With r2SCAN, we obtain for Hf2MnCo6 (Fmmm) an electronic DOS at the Fermi energy of 0.63 per eV per atom.
With r2SCAN, we obtain for LiPtGa2 (Fm-3m) an electronic DOS at the Fermi energy of 0.21 per eV per atom.
With r2SCAN, we obtain for monoclinic NiCo2Se4 (C2/m) an electronic DOS at the Fermi energy of 0.33 per eV per atom.
With r2SCAN, we obtain for ordered YAs0.2P0.8 (Immm) an electronic DOS at the Fermi energy of 0.075 per eV per atom.